Calculated properties

According to DD-r²SCAN, Re on the Ti site (Re_Ti) in rutile titanium dioxide (spin-polarized, total moment 2 μB at charge state +1 and 3 μB at charge state 0, not the lowest-energy structure but a metastable one at charge state +1) (remark: the carrier changes its orbital on the way; depends on the cell's size; such barriers missed their lab check, and real ones can be far lower) has a Marcus barrier for electron capture in charge state +1 of 0.04 eV.
At the LAK ΔSCF on r²SCAN geometries level, an O atom (neighbours Zn at 1.89 Å (which has 3 O), Zn at 2.07 Å (4 O), In at 2.17 Å (6 O), In at 2.26 Å (5 O); 2.56 Å from the defect) at an O vacancy (charge +2; the missing O was bonded to 1 In and 3 Zn; nearest metals Zn at 2.2 Å, Zn at 2.2 Å, In at 2.6 Å, Zn at 2.6 Å and Zn at 3.5 Å) in amorphous ternary oxide containing indium and zinc in a mole ratio of 1 to 3 (remark: not checked against measurements; a learned potential made the glass; without the cell's charged background, about 0.2 eV higher per unit of positive charge) shows a XPS chemical shift ΔEb of the O 1s level relative to its mean in the defect-free film of 0.54 eV.
At the level of a mean-field microkinetic model on r²SCAN+rVV10//rev-vdW-DF2 (worse than guessing on published processes), thermal ALD of TiSi on Si-terminated TiSi(210) (axes b < c < a) from Ti(N(CH3)2)3Cp, then SiH3CH3 (doses: 10 Pa for 2 s then 100 Pa for 10 s, with 5 s purges) (remark: this model missed its lab check; the model has no sink for the precursor's carbon, so any that stays limits growth; no growth of TiSi, with solid C favoured; that may be false, as this functional puts deposition too far uphill; not yet steady) shows a net growth per cycle (GPC) of Si at 100 °C of 0.0051 atoms/nm² and a net growth per cycle (GPC) of Ti at 100 °C of 0.00 atoms/nm².
At the PBE0-D3(BJ)/SMD//B3LYP-D4 level, the hydrolysis of the Si–F bond of Si(OH)3-F in water (+6 explicit H2O, pure H2O, associative) (remark: this method missed its lab check) shows an activation free energy at 25 °C (largest rise from the reactants or any earlier minimum) of 65.0 kJ mol⁻¹ and a log₁₀(k_TST/s⁻¹) per bond (pure H₂O, 25 °C) of 1.4.
At the r2SCAN level, Ga on Si's site next to Si on C's site in 4H-SiC (space group P63mc) (in its lowest form at each charge) (remark: the pair may not be bound; not checked against measurements) shows an ε(0/-1) − Ev of 1.15 eV, a pressure coefficient of the energy separation from the VBM up to the (0/-1) level of 8 meV/GPa and a rate of change with pressure of EC − ET for the (0/-1) level of -6 meV/GPa.
According to dielectric-dependent r²SCAN hybrid on r²SCAN geometries, B replacing Ga at an edge-type threading dislocation with an a-type Burgers vector in hexagonal gallium nitride (GaN) (space group P63mc, no. 186) (Burgers vector 1/3⟨11-20⟩, line along [0001], glide plane (1-100), core structure: 5/7 ring, one defect per 10.4 Å of line) (remark: the same calculation in r2SCAN missed its lab check in Si) has a segregation energy to the dislocation for charge state 0, sign chosen so that positive means attraction of 3.04 eV.
At the r²SCAN with HSE06 band edges level, interstitial Co in InAl3As4 (space group P-43m) (an ordered alloy, in the growth that favours it most, with chemical potentials relative to the elements of -0.17 eV for Co) (remark: a lower state may be missing; not checked against measurements) shows a formation energy E_f of the defect with charge +2 for a Fermi level at the top of the valence band of 0.77 eV, a formation energy E_f of the defect with charge +1 for a Fermi level at the top of the valence band of 0.84 eV, a formation energy E_f of the defect with charge 0 for a Fermi level at the top of the valence band of 2.44 eV, a formation energy E_f of the defect with charge -1 for a Fermi level at the top of the valence band of 4.43 eV, a formation energy E_f of the defect with charge -2 for a Fermi level at the top of the valence band of 6.62 eV and a formation energy E_f of the defect with charge -3 for a Fermi level at the top of the valence band of 9.20 eV.
According to r²SCAN+rVV10, the band of the umbrella of CH3 bonded to Si (3 modes per cell) at the reacting site before the step O-SiMe3* + MgCp2 → O-Mg(C5H5)* + Si(C5H5)Me3 (earlier: SiMe3(NMe2) binds at O-H and loses NMe2 as HNMe2) on Q³ α-cristobalite SiO2(101) surface (4.9 SiOH nm⁻²) (cell covering 1.6 square nanometres) (remark: such values missed their lab check in r2SCAN+rVV10) has an intensity-weighted mean harmonic frequency of 1272 cm^-1 and a harmonic wavenumber with deuterium substituted for hydrogen of 1013 cm^-1.
At the HSE06 on r²SCAN geometries level, an O atom (bonded to 1 In, 1 Ga and 2 Zn; 3.48 Å from the defect) at interstitial H (charge -1; as a hydroxyl; nearest metals Ga at 2.3 Å, Zn at 2.6 Å, Ga at 2.6 Å, In at 2.8 Å and Zn at 2.9 Å) in amorphous phase of In-Ga-Zn-O with 1:4:1 cation stoichiometry (remark: such values missed their lab check; a learned potential made the glass; metals trap two of the electrons, and in HSE06 such forms are almost never as stable as charge +1; includes a lasting rearrangement of the glass) shows a ¹⁷O C_Q of 1.99 MHz.
According to rev-vdW-DF2, Nb 4-mer on clean Si(100) reconstructed p(2×2) with buckled dimers (lowest-energy geometry found, no chemical reaction with the support) (remark: the same calculation in r2SCAN+rVV10 missed its lab check; an atom lies within the surface; may include a change of the surface itself; rests on an intact structure that is metastable against reacting with the surface; a cluster fell apart in this method; the flat form isn't level) has a fragmentation energy into adsorbed clusters of 2 and 2 atoms of 2.28 eV.
According to harmonic transition-state theory on optB88-vdW//rev-vdW-DF2, the reaction AlH2(acac)* → AlH2* + acac* on Al-terminated NiAl(100) (acac: acetylacetonate) (remark: the same calculation in rev-vdW-DF2 missed its lab check on barriers; a bond is so stretched that an adsorbate may be little more than its pieces) has a decadic logarithm of the forward rate coefficient in s⁻¹ at 200 °C of 3.9, a decadic logarithm of the forward rate coefficient in s⁻¹ at 300 °C of 5.6 and a decadic logarithm of the forward rate coefficient in s⁻¹ at 400 °C of 6.8.
At the r2SCAN level, V_O defect in the interface region of a-La2O3 on a-HfO2 (in a-La2O3 4.9 Å from interface 1, at a site bound to 4 La, Fermi energy at the a-La2O3 valence-band edge, against the isolated O2 molecule) (remark: one site in one model; not converged with the cell's size; not checked against measurements) shows a ΔEf, charge state +1 of 2.87 eV.
At the r²SCAN+rVV10 level, the reaction O-H* + Ti(OiPr)4 → O-Ti(OiPr)3* + iPrOH (first ligand exchange) on monoclinic ZrO2(-111) hydroxylated to 4.5 bridging OH/nm² (calculated in a cell of 1.33 square nanometers) (remark: this method missed its lab check on barriers) shows an E(TS) − E(adsorbed reactants) of 0.83 eV, a ΔE‡ relative to separated reactants of -2.62 eV, an Ea,rev (from adsorbed products) of 0.08 eV and an overall barrier for reaction and desorption, taken as the largest uphill energy difference from any earlier to any later state of 0.83 eV.
According to r2SCAN, an In atom (bonded to 5 O at 2.07 to 2.29 Å) in amorphous phase of In-Ga-Zn-O with 1:2:1 cation stoichiometry (defect-free, melt-quenched sample 8) (remark: such values missed their lab check, which had only other elements; a learned potential made the glass) has a C_Q(¹¹⁵In) of 372 MHz and an electric field gradient asymmetry parameter of 0.57.
According to r²SCAN+rVV10, Pca2₁ ZrO2 with 6.25% Ga on cation sites, compensated by vacancies on 1.56% of O sites (epitaxially strained to the (111) plane of the polar phase at +3% biaxial strain, in its own lowest-energy orientation, single Zr30Ga2O63 SQS) (remark: not checked against measurements; the best-oriented polar phase is strongly distorted) has a pseudocubic short-axis length of 5.107 Å, an intermediate pseudocubic lattice parameter of 5.123 Å and a long-axis lattice parameter of the pseudocubic cell of 5.313 Å.
According to r2SCAN, substitutional Te on the Ge site at the 30° Shockley partial dislocation in cubic germanium (Ge) (space group Fd-3m, no. 227) (Burgers vector 1/6⟨112⟩, line along ⟨110⟩, glide plane (111), core structure: glide set, with its core atoms paired along the line, one defect per 16.1 Å of line) has a nearest-neighbor distance of Te in bulk, q = +2 of 2.72 Å and a Löwdin atomic charge on Te in the bulk (q = +2) of 0.38 e.